First-principles data

crystal, symmetry, case, theory, remark, result
SiC, F-43m, "B on Si's site at the antiphase boundary on (110), after sliding sideways from the ideal structure, charge -1", PBEsol on r²SCAN geometries, not checked against measurements; the reference site may not be converged, segregation energy at the site closest to the fault plane (negative = bound) -0.617 eV
clean W(110), -, "C atom (bonded to 3 H and N; one of 8 alike) of intact adsorbed Hf(NMe2)4, at a coverage of 0.88/nm²", r²SCAN+rVV10, "at best metastable, as a reacted form is lower", carbon–hydrogen bond length 1.10 Å; carbon–nitrogen bond length 1.45 Å; height above the topmost non-hydrogen atom of the adsorbate-free surface 5.4 Å
amorphous HfO2 with 6.7 OH/nm², -, "reaction O-H* + HfCp2Me2 → O-Hf(C5H5)Me2* + CpH (HfCp2Me2 = bis(cyclopentadienyl)dimethylhafnium) at a full inhibitor layer of trimethoxy(propyl)silane (bound by Si(nPr)(OMe)3 + H* → SiC5H13O2* + CH4O; 2.5 per nm²), less one molecule per cell,, slab cell with a surface area of 1.19 nm²", rev-vdW-DF2//r²SCAN+rVV10, "not checked against measurements; from a constrained structure, not a true saddle; one patch of a glass that a learned potential made", "ETS relative to the separated reactants 1.89 eV; ETS − EIS, with the adsorbed state as initial state (IS) 2.81 eV; ΔETS = ETS(with inhibitor) − ETS(without inhibitor), best site on each surface 1.66 eV"
interstitial O in amorphous In-Ga-Zn oxide (In:Ga:Zn = 4:1:1), -, "at a site where it rests at charge 0 as a peroxide ion, with O bonded to Zn at 2.01 Å, In at 2.21 Å, In at 2.65 Å, and O bonded to In at 2.20 Å, In at 2.26 Å, Fermi level at the conduction band minimum, against ½O2", HISS, "a learned potential made the glass; not checked against measurements, and a related check on crystals missed; one site in one model; includes a lasting rearrangement of the glass", charged-state formation energy (q = 0) 0.03 eV
clean TiN(100) surface, -, "C atom (bonded to O and Co) of intact adsorbed CoCp(CO)2, at a coverage of 0.86/nm²", r²SCAN+rVV10, "partly dissociated, with a bond stretched by over 18%", carbon–oxygen bond length 1.16 Å; carbon–cobalt bond length 1.73 Å; height above the topmost non-hydrogen atom of the adsorbate-free surface 2.5 Å
atomic Br adsorbed on Si-terminated Mo5Si3(110), -, -, detailed balance with unit sticking on optB88-vdW//rev-vdW-DF2, the same calculation in rev-vdW-DF2 missed its lab check on binding energies, common logarithm of the desorption rate coefficient k_des in s⁻¹ at 200 °C -22.3; common logarithm of the desorption rate coefficient k_des in s⁻¹ at 300 °C -15.9; common logarithm of the desorption rate coefficient k_des in s⁻¹ at 400 °C -11.4
zinc-blende InP, F-43m, "Sn on In's site, charge +1, no free-carrier scattering, 1e20 defects/cm³", HSE06 (partly with r²SCAN force constants) + T-matrix and Boltzmann transport, the same calculation in r2SCAN missed its lab check on dopants that give free carriers; the defect's scattering is probably a little low, "average phonon-defect relaxation rate 1/τ at 0.5 THz, force-constant change only 0.0028 ns⁻¹; average phonon-defect relaxation rate 1/τ at 1 THz, force-constant change only 0.057 ns⁻¹; average phonon-defect relaxation rate 1/τ at 1.5 THz, force-constant change only 0.79 ns⁻¹; average phonon-defect relaxation rate 1/τ at 2 THz, force-constant change only 9.9 ns⁻¹; average phonon-defect relaxation rate 1/τ at 3 THz, force-constant change only 24 ns⁻¹"
ion-pair production in the gas phase (e + ZrBr3 → ZrBr2⁺ + Br⁻ + e), -, -, PBE0-D3(BJ)//ωB97X-D3(BJ), not checked against measurements, thermodynamic threshold (T = 0 K) 8.40 eV
interstitial H in amorphous In-Zn oxide (In:Zn = 1:2), -, "156-atom sample no. 5, Fermi level at the conduction band minimum, against ½H2", HSE06, a learned potential made the glass; not checked against measurements, "formation energy E^f[X^q] of the lowest-energy site, q = +1 -1.29 eV; energy of formation at the most favourable site (charge -1, only the hydride included at -1) 1.05 eV"
zinc blende GeSi, -, "Ru-for-Si substitution (RuSi), ordered model, charge q = 0", HSE06 (partly with r²SCAN force constants) + T-matrix, "not checked against measurements; from a small supercell, whose images affect the defect strongly; the real, disordered material conducts heat much less well", frequency of resonant phonon scattering 2.2 THz
"zinc-blende ZnS(110), with one H2S for each top Zn, a third of them split into SH and H", -, "etch step *Zn + *SH + HBr(g) → *Zn-Br + H2S(g) (HBr turning SH into H2S), A = 1.22 nm² per surface cell", r²SCAN+rVV10, not checked against measurements; a barrierless path may exist; the product is barely a minimum; the reference surface relaxed to a lower form; the saddle covers only part of the step, backward barrier from the adsorbed product state 0.01 eV
amorphous SiO2 with 4.1 OH/nm², -, "reaction O-H* + Ta(NtBu)(NMe2)3 → O-Ta(NHtBu)(NMe2)3* (Ta(NtBu)(NMe2)3 = (tert-butylimido)tris(dimethylamido)tantalum), supercell area 1.45 nm², p_gas = 10 Pa", transition-state theory on ωB97M-V//r²SCAN+rVV10, "r2SCAN+rVV10 missed its lab check on sticking probabilities; no saddle was found; one patch of a glass that a learned potential made; the product can fall back, so it assumes a further step that takes 1 s; the reference surface relaxed to a lower form; the slab has a lower form", "log₁₀ of the net reaction rate per surface site (s⁻¹) at 150 °C, side reactions ignored 4.1; log₁₀ of the net reaction rate per surface site (s⁻¹) at 250 °C, side reactions ignored 4.1; log₁₀ of the net reaction rate per surface site (s⁻¹) at 350 °C, side reactions ignored 2.2; log₁₀ of the net reaction rate per surface site (s⁻¹) at 450 °C, side reactions ignored -0.4"
Rh, Fm-3m, "cleavage on the (110) plane, cut between atomic planes 1.34 Å apart", r2SCAN, r2SCAN probably overstates the clean faces' magnetism, tensile stress across the cleavage plane when rigidly opened by 0.15 Å 19.5 GPa; tensile stress across the cleavage plane when rigidly opened by 0.3 Å 29.3 GPa; tensile stress across the cleavage plane when rigidly opened by 0.45 Å 33.1 GPa; tensile stress across the cleavage plane when rigidly opened by 0.55 Å 33.7 GPa; tensile stress across the cleavage plane when rigidly opened by 0.6 Å 33.6 GPa; tensile stress across the cleavage plane when rigidly opened by 0.8 Å 31.6 GPa
isolated neutral Be–Ne atom pair, -, "spin treatment: unrestricted, state: lowest found", scalar-relativistic r²SCAN, -, N↑ − N↓ at 2 Å separation 0.00; N↑ − N↓ at 2.2 Å separation 0.00; N↑ − N↓ at 2.4 Å separation 0.00; N↑ − N↓ at 2.6 Å separation 0.00; N↑ − N↓ at 2.8 Å separation 0.00; N↑ − N↓ at 3 Å separation 0.00
a Si dangling bond (backed by two O and one Si) near the interface of SiO2 on Si(110), -, "1.4 Å into the amorphous SiO2 from interface 1, total charge 0, reaction: Si• + H2O → Si-OH + H", r²SCAN+rVV10, "one path at one site in one model; the released atom ends up bonded, not free; an end point may not be fully relaxed; more than one step, with one saddle converged; not checked against measurements", saddle-point energy relative to the neutral dangling bond and H2O at infinite separation -0.05 eV
HfF4(100) surface, -, "reaction Hf(HCOO)* + 3 F* → Hf vacancy + HfF3(HCOO)(g) at a top Hf atom (originally bonded to 6 F), A = 1.52 nm² per surface cell", HSE06-D3(BJ)//r²SCAN+rVV10, not checked against measurements, ΔE_des of the etch product 3.89 eV
amorphous InGaZnO4 generated with a cooling rate of 3 K/ps, -, "Zn atom (bonded to 4 O; 3.94 Å from the defect) at an O vacancy holding one H (charge -1; as H on metal; the missing O was bonded to 2 In and 1 Ga; nearest metals Ga at 1.5 Å, In at 1.8 Å, In at 2.3 Å, Zn at 3.1 Å and Zn at 3.2 Å)", r2SCAN, "not checked against measurements; a learned potential made the glass; it may ionize in a larger cell; metals trap two of the electrons, and in HSE06 such forms are almost never as stable as charge +1; without the cell's charged background, about 0.2 eV higher per unit of positive charge; with the core hole its sign may differ", initial-state Zn 1s binding energy relative to the average for zinc in the defect-free film 0.42 eV; initial-state zinc 1s core-electron binding energy minus that of the same atom without the defect -0.04 eV
gas-phase ion-pair formation e⁻ + NtBu → (CH3)2CN⁺ (rearranged) + CH3⁻ + e⁻, -, parent molecule: tert-butylnitrene, CCSD(T)//ωB97X-D3(BJ), not checked against measurements, thermodynamic threshold (T = 0 K) 6.95 eV
tetragonal (P42/nmc) ZrO2 with Be on 3.12% of the cation sites and compensating vacancies on 1.56% of the O sites, -, "clamped to the polar phase's (001) plane at 0% biaxial strain, in its own lowest orientation, one quasi-random Zr31BeO63 cell", LDA, the same calculation in r2SCAN+rVV10 missed its lab check, "average clamped static dielectric constant 43.1; clamped out-of-plane static dielectric constant with the c axis lying in the film plane 51.9; lowest principal low-frequency permittivity at constant strain, electronic plus ionic 20.5; intermediate principal static dielectric constant at constant strain 45.5; maximum principal value of the clamped static dielectric tensor (constant strain) 63.4"
dissociative attachment process e + SiH2(NH2)2 → H + SiH(NH2)2⁻ in the gas phase, -, -, r²SCAN-D4//ωB97X-D3(BJ), not checked against measurements, thermodynamic threshold (T = 0 K) 3.14 eV
"Si(111), with one H on each top Si atom, after adsorbing 2.6 HCl per nm²", -, "reaction HCl(g) → HCl(surface, split or whole), 1.15 nm² cell", r²SCAN+rVV10, "this method missed its lab check on metals; a rebuilt layer, which a real surface needn't reach", "mean ΔE_rxn from zero up to this coverage -0.60 eV; incremental reaction energy, averaged from 1.7 per nm² up to this coverage -1.07 eV"
bare RuAl(110), -, "O atom (bonded to C; one of 2 alike) of intact adsorbed W(CO)6, coverage 1.00 per nm²", r²SCAN ΔSCF on r²SCAN+rVV10 geometries, "its lab check passed, but had no case like this; at best metastable, as a reacted form is lower; a charge-transfer final state, so the main line may lie higher", O 1s core-electron binding energy (CEBE) from EF on a scale anchored to one measured line 532.42 eV
Ni(dmap)2 adsorbed on Si-terminated NiSi2(111), -, dmap: 1-dimethylamino-2-propoxide, detailed balance with unit sticking on optB88-vdW//rev-vdW-DF2, the same calculation in rev-vdW-DF2 missed its lab check on binding energies, common logarithm of the desorption rate coefficient k_des in s⁻¹ at 200 °C 1.5; common logarithm of the desorption rate coefficient k_des in s⁻¹ at 300 °C 4.4; common logarithm of the desorption rate coefficient k_des in s⁻¹ at 400 °C 6.4
Σ9 (110) twist grain boundary in bcc Mo, -, -, r²SCAN + Landauer transport, this method missed its lab check, specific resistance 1.06 fΩ m²; average electron reflection coefficient 55.2 %; Landauer–Büttiker conductance per unit area 0.5192 ×10¹⁵ S/m²
w-AlN:Lu with Lu at 16.7% of cation sites, -, "(0001) layer biaxially strained by +1%, one Al40Lu8N48 quasirandom cell, no configurational averaging", r²SCAN+rVV10, -, effective coordination number around Al 4.0; average length of bonds to Al 1.912 Å; effective coordination number around Lu 4.0; average length of bonds to Lu 2.161 Å; effective coordination number around N 3.8; average length of bonds to N 1.931 Å
elementary step IrCl3* + Al* → IrCl2* + AlCl* on Ir(111), -, -, rev-vdW-DF2, this method missed its lab check; a lower minimum lies just before the saddle; the top lies below the separated reactants or products, barrier height from the separately adsorbed reactants -0.39 eV
product complex of the gas-phase ligand exchange TiCpCl3 + Al(CH3)3 → Ti(CH3)CpCl2 + Al(CH3)2Cl, -, singlet spin state, PW6B95-D3(BJ)//ωB97X-D3(BJ), not checked against measurements, enthalpy at 298 K with respect to the infinitely separated reactants -77.6 kJ mol⁻¹
non-crystalline In–Ga–Zn oxide with [In]:[Ga]:[Zn] = 2:1:2, -, "O atom (bonded to 2 In and 2 Zn; 3.98 Å from the defect) at an O vacancy (charge +2; the missing O was bonded to 2 Ga and 1 Zn; nearest metals Zn at 2.1 Å, Ga at 2.3 Å, Ga at 2.8 Å, Zn at 3.1 Å and In at 3.1 Å)", HSE06 on r²SCAN geometries, such values missed their lab check; a learned potential made the glass, nuclear quadrupole coupling constant C_Q of ¹⁷O 2.19 MHz
the aqueous cleavage of the Ge-Si bond of GeH(SiH3)(OH)-SiH3 (a cluster model of SiGe) by HF2⁻, -, "3 further explicit waters, etchant at 1 mol/L, direct path with no adduct", r²SCAN-D4/SMD//B3LYP-D4, this method missed its lab check, "G(reactant complex) − G(separated reactants) at 25 °C 13.3 kJ mol⁻¹; transition-state free energy relative to infinitely separated reactants at 25 °C (Ge–F bond forms as Ge–Si bond breaks, with H transfer) 134.3 kJ mol⁻¹; free energy of the product complex with respect to the isolated reactants at 25 °C -7.5 kJ mol⁻¹"
gas-phase reaction Pb(OtBu)4 → Pb(OH)(OtBu)3 + Me2C=CH2, -, -, ωB97M(2)//PBE0-D3(BJ), not checked against measurements, enthalpy change of the reaction at 298 K 77.4 kJ mol⁻¹
"aqueous conversion of [Pb(C6H5O7)(H2O)2]⁻ (roughly square pyramidal, singlet, ligand bound by 1 alcohol OH and 2 carboxyl O, protonated at coordinated alcohol O) to [Pb(C6H5O7)]⁻ (trigonal pyramidal, singlet, ligand bound by 1 alcohol OH and 2 carboxyl O, protonated at coordinated alcohol O)", -, "balanced by liquid water; ligand, in any protonation state: citrate", LC-ωPBE-D3(BJ)/SMD//B3LYP-D4 with no outer waters, not checked against measurements, ΔG° at 25 °C -14.1 kJ mol⁻¹
splitting of a free SiHI2 molecule into neutral SiHI and I fragments, -, -, CCSD(T)//ωB97X-D3(BJ), not checked against measurements, bond cleavage energy at 0 K 1.81 eV